Crystal	Symmetry	Case	Method	Remark	Result
WS2	-	2D form, -0.5% uniaxial strain along the shortest lattice vector	GFN1-xTB (tight binding)	-	strain energy 0.267 meV/atom; in-plane uniaxial stress (+ tensile, − compressive) -0.579 N/m
AuBr	P42/ncm	-0.8% biaxial strain in the (001) plane	rev-vdW-DF2	-	strain energy 0.409 meV/atom; average in-plane normal stress (+ tensile, − compressive) -0.334 GPa
ordered Cs0.5Rb0.5SrCl3	No. 38	(001) in-plane biaxial strain of -1%	DFT (PBE)	-	strain energy 0.943 meV/atom; average in-plane normal stress (+ tensile, − compressive) -0.283 GPa
Mg2SiSe6S	-	sheet, -1.5% biaxial strain in its plane	PET-OMat-S (machine-learned potential)	doubtful: the cells may differ in a second way, such as a distortion that only some of them made, so their differences needn't come from the stated change	strain energy 19.61 meV/atom; mean in-plane 2D stress (positive = tensile) 1.617 N/m
ordered SnGe0.5Si1.5N4	No. 6	(001) in-plane biaxial strain of -1%	SevenNet-l3i5 (machine-learned potential)	-	strain energy 2.245 meV/atom; average in-plane normal stress (+ tensile, − compressive) -2.786 GPa
ordered Mg0.625Zn0.375O	No. 160	(0001) in-plane biaxial strain of -0.75%	PET-OMAD-S+D3(BJ) (machine-learned potential)	-	strain energy 1.291 meV/atom; average in-plane normal stress (+ tensile, − compressive) -2.983 GPa
NbW2MoS8	P3m1	+1.6% biaxial strain in the (0001) plane	PBE+D3(BJ)	-	strain energy 7.370 meV/atom; average in-plane normal stress (+ tensile, − compressive) 4.271 GPa
4H-ZnS	-	(0001) in-plane biaxial strain of -4.5%	revPBE+D3(BJ)	-	strain energy 41.94 meV/atom
tetragonal BaO2	No. 139	(100) in-plane biaxial strain of -0.8%	DFT (PBEsol)	-	strain energy 1.109 meV/atom; average in-plane normal stress (+ tensile, − compressive) -1.134 GPa
ordered CdSe0.5Te0.5	No. 156	(11-20) in-plane biaxial strain of -1.5%	Stillinger-Weber (force field)	-	strain energy 3.887 meV/atom; average in-plane normal stress (+ tensile, − compressive) -1.363 GPa
Ag2InGaSe4	I-4	+2.4% biaxial strain in the (110) plane, other dimensions held	DFT (PBEsol)	-	strain energy 10.79 meV/atom; average in-plane normal stress (+ tensile, − compressive) 2.768 GPa
Nb3MoSe8	Pmm2	+1.5% biaxial strain in the (010) plane	DFT (PBE)	doubtful: it includes the strain energy of another functional's geometry	strain energy 1.053 meV/atom